ZnS (I-43d); hybrid DFT (HSE06); calculated lowest direct bandgap 2.98 eV [experiment: ZnS (zincblende, F-43m): band gap = 3.66 eV (300 K, direct)]